Ta-Nb-Co-Cu compound TaNbCo₃Cu (R3m) by vdW-DF2 -> near-Fermi-level density of states (DOS, window half-width ≈ 0.2 eV) 1.390 states/eV per atom
Be2SnSiAs4 (I-4) by PET-MAD-S 1.6+D3(BJ) (machine-learned potential) -> cell volume per atom 20.2 Å³/atom